Simulation summary

At the PBEsol ΔSCF on r²SCAN geometries level, a defect pair of substitutional phosphorus on the silicon site and the hydrogen interstitial (P_Si–Hᵢ) in beta-silicon nitride (space group P6₃/m, #176) (charge -2, atom: N with 1 H at 1.02 Å and 2 Si at 1.69 Å, 1.0 Å from the defect) (remark: such values missed their lab check) shows a N 1s BE shift referenced to the same crystallographic site in the pristine host of -1.17 eV and a ΔEB(N 1s) relative to the perfect-crystal N site average of -1.45 eV.

According to r²SCAN ΔSCF, a defect pair of boron on a lattice site and nitrogen on a lattice site (B_C–N_C) in cubic diamond (carbon) (charge 0, atom: N with 3 C at 1.53 Å and 1 B at 1.60 Å, part of the defect) (remark: such values missed their lab check) has a N 1s core-level shift with respect to N_C in the +1 charge state of -1.76 eV, an initial-state contribution to the N 1s core-level shift relative to substitutional N on the C site in charge state +1 of -2.03 eV and a final-state relaxation contribution to the N 1s BE shift (reference: N on the C sublattice at charge +1) of 0.27 eV.

At the PBEsol ΔSCF on r²SCAN+rVV10 geometries level, an N atom (in C2H6N; bonded to 2 C, and to Si of the surface) of the adsorbed product of the step SiMe3(NMe2) → SiMe3* + NMe2* on clean Si(100)-p(2×2) with buckled dimers (at a coverage of 0.85/nm²) (remark: not checked against measurements; the product may have lower forms) shows a N 1s binding energy shift vs. N bound to 2 C and Si in gas-phase DMATMS of -0.69 eV.

According to r²SCAN ΔSCF on r²SCAN+rVV10 geometries, an N atom (in C4H12NSi; bonded to 2 C and Si; accepting an H bond from O) of the adsorbed product of the step O-H* + SiMe2(NMe2)2 → O-SiMe2(NMe2)* + HNMe2 on α-Al₂O₃ (0001) (hydroxylated, bridging OH: 15.3 nm⁻²) (at a coverage of 0.73/nm²) (remark: not checked against measurements; the product may have lower forms) has a N 1s binding energy shift relative to N bonded to 2 C and one Si in gas-phase SiMe2(NMe2)2 of -0.70 eV, a N 1s XPS binding energy shift due to initial-state effects, relative to N attached to 2 C and Si in bis(dimethylamino)dimethylsilane (BDMADMS) vapor of 0.12 eV and a final-state screening contribution to the N 1s core-level shift vs N bound to 2 C and one Si in gaseous bis(dimethylamino)dimethylsilane of -0.82 eV.

According to PBEsol ΔSCF on r²SCAN geometries, a defect pair of substitutional nitrogen on the oxygen site and the oxygen vacancy (N_O–V_O) in monoclinic gallium oxide (charge +1, on the Ga site with 4 O at 1.84 to 1.87 Å, the O site with 4 Ga at 1.87 to 2.08 Å and the O site with 4 Ga at 1.87 to 2.08 Å, atom: N with 4 Ga at 1.89 to 2.02 Å, part of the defect) (remark: such values missed their lab check) has a N 1s core-level shift with respect to N_O in the -1 charge state of 1.17 eV.

According to PBEsol ΔSCF on r²SCAN+rVV10 geometries, an N atom (in C9H24HfN3; bonded to 2 C and Hf; accepting an H bond from N) of the adsorbed product of the step N-H* + Hf(NEtMe)4 → N-Hf(NEtMe)3* + HNEtMe on (101) surface of α-cristobalite SiO₂ with NH₂ at a coverage of 4.9 nm⁻² (at a coverage of 0.61/nm²) (remark: not checked against measurements; one of several forms of this termination; the surface is metastable, as it has a lower form; the product may have lower forms) has a nitrogen 1s core-level shift (CLS) from the N site with 2 C and one Hf as nearest neighbours in an isolated Hf(NEtMe)4 molecule of -0.73 eV.

At the HSE06 ΔSCF level, an N atom (bonded to 3 Ga at 1.93 to 1.97 Å and 1 Al at 1.98 Å; 3.5 Å from the defect's centre; 0.8 Å into the GaN from the interface at the N face (000-1) of GaN) at interstitial H (charge +1; 2.3 Å into the GaN from the interface at the N face (000-1) of GaN) in a stack of Al₂O₃-on-GaN heterostructure with (0001) substrate orientation (remark: atoms' shifts narrowly missed their lab check; one small model of the interface; the glass has partly ordered) shows a N 1s chemical shift relative to the same atom in the absence of the defect of 0.42 eV.

According to LAK ΔSCF on r²SCAN geometries, an N atom (bonded to 6 Ti at 2.00 to 2.21 Å; bonded to the added Ti; in the electrode's outer plane against the amorphous HfO2) at Ti on Hf's site (2.1 Å into the amorphous HfO2 from the electrode's outer plane) in a stack of amorphous HfO₂/amorphous SiO₂ stack sandwiched between TiN(001) electrodes with 1.7 additional oxygen atoms/nm² (remark: atoms' shifts narrowly missed their lab check; one small model of the interface; includes a wider rearrangement of the stack) has a N 1s chemical shift relative to the same atom in the absence of the defect of 0.50 eV.

At the PBEsol ΔSCF on r²SCAN geometries level, a defect pair of substitutional boron on the silicon site and the nitrogen vacancy (B_Si–V_N) in sinoite (disilicon dinitride oxide) (charge 0, atom: N with 1 B at 1.46 Å and 2 Si at 1.74 Å, 1.5 Å from the defect) (remark: such values missed their lab check) shows a N 1s XPS chemical shift relative to the defect-free host of 0.25 eV.

At the PBEsol ΔSCF on r²SCAN+rVV10 geometries level, an N atom (in C6H18N3Ti; bonded to 2 C and Ti) of reacted Ti(NMe2)4 (split into C6H18N3Ti (on O and Zn) and C2H6N (on Ga)) on clean surface of InGaZnO₄ in the amorphous phase (at a coverage of 0.86/nm²) (remark: not checked against measurements; one small patch, and a learned potential made the glass; other products may be lower) shows a ΔEB(N 1s) relative to N bound to 2 C and Ti in TDMAT vapor of 1.65 eV.

According to PBEsol ΔSCF on r²SCAN geometries, a defect pair of substitutional nitrogen on the sulfur site and substitutional nitrogen on the sulfur site (N_S–N_S) in 2H-tungsten disulfide (space group P6₃/mmc, #194) (2H polytype, at the measured lattice, charge 0, atom: N with 3 W at 2.01 to 2.02 Å, part of the defect) (remark: such values missed their lab check) has a N 1s core-level shift with respect to N_S in the -1 charge state of 0.52 eV.

According to r²SCAN ΔSCF on r²SCAN+rVV10 geometries, an N atom (bonded to 3 C, and to Ru of the surface) of intact adsorbed NMe3 on clean Ru(0001) (at a coverage of 0.99/nm²) (remark: not checked against measurements) has a core-level N 1s binding-energy shift (relative to N bonded to 3 C in gaseous NMe3, after adding the adsorbate-free surface's work function) of 0.44 eV, an initial-state part of the N 1s shift (relative to N bonded to 3 C in gaseous NMe3, after adding the adsorbate-free surface's work function) of 3.21 eV and a final-state (screening) part of the N 1s shift (relative to N bonded to 3 C in gaseous NMe3, after adding the adsorbate-free surface's work function) of -2.77 eV.

According to r²SCAN ΔSCF on r²SCAN+rVV10 geometries, an N atom (bonded to 2 C and Si) of intact adsorbed SiH(NMe2)3 on clean NiAl(110) slab (at a coverage of 1.08/nm²) (remark: not checked against measurements; at best metastable, as a reacted form is lower; the hole is probably overscreened in this small cell; a charge-transfer final state, so the main line may lie higher) has a chemical shift ΔEb of the N 1s core level, vacuum-referenced by adding the adsorbate-free surface's work function, relative to N bound to 2 C and Si in an isolated HSi(NMe2)3 molecule of 1.29 eV and a final-state (screening) part of the N 1s shift (relative to N bonded to 2 C and Si in gaseous SiH(NMe2)3, after adding the adsorbate-free surface's work function) of -1.16 eV.

According to PBEsol ΔSCF on r²SCAN+rVV10 geometries, an N atom (bonded to 2 C and Zr, and to Hf of the surface) of intact adsorbed ZrCp(NMe2)3 on amorphous HfO2 with 6.7 OH per nm² (coverage 0.84 per nm²) (remark: not checked against measurements; one small patch, and a learned potential made the glass; a bond of the surface opens) has a N 1s core-level shift (CLS) referenced to N with 2 C and one Zr as bonded neighbors in an isolated ZrCp(NMe2)3 molecule of -0.43 eV.

At the r²SCAN ΔSCF on HSE06 geometries level, an N atom (bonded to 3 Si at 1.76 to 1.82 Å; 3.3 Å from the defect's centre; 1.5 Å into the amorphous Si3N4 from the interface at the N face (000-1) of Al0.25Ga0.75N) at an N vacancy (charge +1; 1.4 Å into the amorphous Si3N4 from the interface at the N face (000-1) of Al0.25Ga0.75N) in a stack of Si₃N₄/Al₀.₂₅Ga₀.₇₅N system (polar Al₀.₂₅Ga₀.₇₅N orientations) (remark: atoms' shifts narrowly missed their lab check; one small model of the interface; atoms move off their sites; includes this model's interface dipole) shows a N 1s XPS chemical shift relative to the average binding energy inside defect-free Al₀.₂₅Ga₀.₇₅N of 0.62 eV.

According to PBEsol ΔSCF on r²SCAN+rVV10 geometries, an N atom (in C2H6N; bonded to 2 C, and to In of the surface) of the adsorbed product of the step SiMe3(NMe2) → SiMe3* + NMe2* on clean InP(110) slab (at a coverage of 0.68/nm²) (remark: not checked against measurements; the product may have lower forms) has a N 1s binding energy shift vs. N bound to 2 C and Si in gas-phase DMATMS of -1.98 eV.